Relaxed structures from a DFT study of the etch step (*N)3SiF + H2O(g) → (*N)2SiF(OH) + *NH (H2O breaking the Si-N back bond) on β-Si3N4(10-10) with 4.5 NH2 and 4.5 NH per nm²

They can include metastable forms, forms that only their symmetry keeps from distorting, and reference structures, such as a clean host or a free molecule. Many lattices were held, and may come from another functional. Learned potentials proposed many of the starting structures, and made any amorphous part.

A slab (1 F, 30 H, 53 N, 1 O and 36 Si atoms), relaxed in r2SCAN+rVV10 with the first 48 atoms held:
121
Lattice="11.5584 0 0 -1.5723 11.451 0 0 0 25" pbc="T T F"
H 10.957 0.417 6
H 8.768 2.325 6
H 6.58 4.234 6
H 4.391 6.142 6
H 2.203 8.051 6
H 0.014 9.96 6
H 4.838 0.961 7.159
H 2.649 2.869 7.159
H 0.461 4.778 7.159
H 9.831 6.686 7.159
H 7.642 8.595 7.159
H 5.454 10.504 7.159
Si 10.872 0.317 7.477
Si 8.683 2.225 7.477
Si 6.495 4.134 7.477
Si 4.306 6.042 7.477
Si 2.118 7.951 7.477
Si -0.071 9.859 7.477
N 5.232 0.477 7.955
N 9.247 0.663 7.975
N 3.044 2.386 7.955
N 7.058 2.571 7.975
N 0.855 4.294 7.955
N 4.87 4.48 7.975
N 10.225 6.203 7.955
N 2.681 6.388 7.975
N 8.037 8.111 7.955
N 0.493 8.297 7.975
N 5.848 10.02 7.955
N 9.863 10.205 7.975
N 0.355 1.511 8.179
N 9.725 3.42 8.179
N 7.536 5.328 8.179
N 5.348 7.237 8.179
N 3.159 9.145 8.179
N 0.971 11.054 8.179
Si 1.998 1.187 8.629
Si -0.191 3.095 8.629
Si 9.18 5.003 8.629
Si 6.991 6.912 8.629
Si 4.803 8.82 8.629
Si 2.614 10.729 8.629
Si 6.138 1.516 8.997
Si 3.95 3.425 8.997
Si 1.761 5.333 8.997
Si -0.427 7.242 8.997
Si 8.943 9.15 8.997
Si 6.754 11.059 8.997
N 7.257 0.607 9.935
N 5.068 2.513 9.938
N 2.876 4.421 9.941
N 0.688 6.326 9.939
N 10.052 8.227 9.937
N 7.869 10.142 9.941
N 2.111 1.247 10.366
N -0.068 3.161 10.365
N 9.298 5.085 10.369
N 7.096 6.991 10.364
N 4.918 8.897 10.364
N 2.74 10.813 10.361
Si 3.261 0.372 11.319
Si 1.052 2.244 11.327
Si 10.418 4.155 11.316
Si 8.218 6.078 11.319
Si 6.055 8.004 11.329
Si 3.905 9.936 11.309
Si 7.417 0.771 11.652
Si 5.216 2.657 11.655
Si 3.006 4.555 11.659
Si 0.798 6.43 11.658
Si 10.147 8.361 11.656
Si 8.024 10.297 11.666
N 9.047 0.428 12.111
N 6.852 2.344 12.128
N 4.639 4.229 12.128
N 2.455 6.146 12.138
N 0.184 7.953 12.132
N 9.67 9.962 12.123
N 4.169 1.469 12.277
N 1.965 3.344 12.307
N -0.204 5.196 12.32
N 9.093 7.161 12.318
N 6.982 9.081 12.29
N 4.81 11.023 12.259
N 0.188 1.216 12.42
N 9.539 3.132 12.398
N 7.328 5.057 12.404
N 5.148 6.98 12.424
N 3.082 8.979 12.521
N 0.871 10.843 12.513
Si 5.691 5.387 12.847
Si 3.495 7.34 12.841
Si 10.112 1.554 12.871
Si 7.914 3.483 12.872
Si -0.804 11.093 12.92
H 0.262 4.651 13.038
H 2.365 2.86 13.104
H 9.534 6.667 13.087
H 0.279 8.07 13.145
H 4.36 1.146 13.218
H 7.283 8.685 13.172
H 4.91 10.77 13.232
Si 1.928 9.873 13.458
F 2.797 10.88 14.379
N 5.536 5.076 14.542
O 1.173 8.916 14.546
N 10.033 1.261 14.564
N 7.871 3.232 14.581
N 3.194 7.178 14.572
N -0.851 10.962 14.628
H 1.815 8.177 14.778
H 4.674 4.681 14.886
H 3.025 6.23 14.88
H 9.139 1.506 14.978
H 6.993 3.542 14.986
H 9.785 11.052 15.035
H 10.787 1.656 15.115
H 8.63 3.688 15.075
H -0.335 10.201 15.05
H 5.94 5.707 15.221
H 3.906 7.581 15.172

A slab (1 F, 30 H, 53 N, 1 O and 36 Si atoms), relaxed in r2SCAN+rVV10 with the first 48 atoms held:
121
Lattice="11.5584 0 0 -1.5723 11.451 0 0 0 25" pbc="T T F"
H 10.956 0.417 6
H 8.768 2.326 6
H 6.58 4.234 6
H 4.391 6.142 6
H 2.203 8.051 6
H 0.014 9.96 6
H 4.838 0.961 7.159
H 2.649 2.87 7.159
H 0.461 4.778 7.159
H 9.831 6.686 7.159
H 7.642 8.595 7.159
H 5.454 10.504 7.159
Si 10.872 0.317 7.477
Si 8.683 2.225 7.477
Si 6.495 4.134 7.477
Si 4.306 6.042 7.477
Si 2.118 7.951 7.477
Si -0.071 9.859 7.477
N 5.232 0.477 7.956
N 9.247 0.663 7.975
N 3.044 2.386 7.956
N 7.058 2.571 7.975
N 0.855 4.294 7.956
N 4.87 4.48 7.975
N 10.225 6.203 7.956
N 2.681 6.388 7.975
N 8.037 8.111 7.956
N 0.493 8.297 7.975
N 5.848 10.02 7.956
N 9.863 10.205 7.975
N 0.355 1.511 8.179
N 9.725 3.42 8.179
N 7.536 5.328 8.179
N 5.348 7.237 8.179
N 3.159 9.145 8.179
N 0.971 11.054 8.179
Si 1.998 1.186 8.629
Si -0.19 3.095 8.629
Si 9.18 5.004 8.629
Si 6.991 6.912 8.629
Si 4.802 8.82 8.629
Si 2.614 10.729 8.629
Si 6.138 1.516 8.997
Si 3.95 3.425 8.997
Si 1.761 5.333 8.997
Si -0.427 7.242 8.997
Si 8.943 9.15 8.997
Si 6.754 11.059 8.997
N 7.257 0.603 9.938
N 5.067 2.512 9.941
N 2.878 4.422 9.944
N 0.691 6.321 9.931
N 10.046 8.23 9.935
N 7.874 10.146 9.942
N 2.115 1.252 10.367
N -0.064 3.173 10.366
N 9.305 5.091 10.365
N 7.106 6.997 10.364
N 4.917 8.903 10.364
N 2.738 10.815 10.362
Si 3.274 0.389 11.322
Si 1.066 2.264 11.328
Si 10.427 4.171 11.317
Si 8.231 6.083 11.318
Si 6.059 8.009 11.328
Si 3.902 9.938 11.314
Si 0.817 6.428 11.648
Si 7.418 0.775 11.656
Si 5.222 2.68 11.66
Si 3.025 4.58 11.665
Si 10.139 8.372 11.655
H 0.819 8.706 11.673
Si 8.035 10.311 11.665
N 9.055 0.44 12.117
N 6.862 2.354 12.116
N 4.661 4.26 12.128
N 2.467 6.176 12.121
N 0.214 7.988 12.08
N 9.69 9.979 12.117
N 4.179 1.482 12.279
N 1.971 3.373 12.295
N -0.22 5.247 12.317
N 9.131 7.161 12.305
N 6.994 9.093 12.277
N 4.806 11.026 12.268
N 0.202 1.234 12.424
N 9.556 3.151 12.409
N 7.356 5.068 12.412
N 5.162 6.997 12.425
N 3.05 8.978 12.506
N 0.89 10.836 12.509
Si 10.123 1.57 12.875
Si 7.923 3.487 12.872
Si 5.722 5.408 12.874
Si 3.518 7.341 12.881
Si -0.79 11.114 12.926
H 0.181 4.758 13.109
H 2.247 2.986 13.189
H 9.42 6.764 13.19
H 7.157 8.797 13.23
H 4.884 10.793 13.248
H 4.292 1.227 13.252
Si 1.926 9.852 13.495
H 0.534 8.312 13.876
O 1.085 8.86 14.483
F 2.744 10.781 14.509
N 10.044 1.287 14.571
N 7.841 3.198 14.571
N 5.638 5.123 14.576
N 3.409 7.046 14.583
N -0.843 11.001 14.631
H 9.14 1.523 14.971
H 6.927 3.424 14.956
H 4.725 5.367 14.954
H 2.485 7.2 14.972
H 9.805 11.154 15.045
H 10.778 1.723 15.117
H 8.547 3.679 15.117
H 6.341 5.615 15.117
H 4.061 7.59 15.139
H -0.349 10.234 15.068
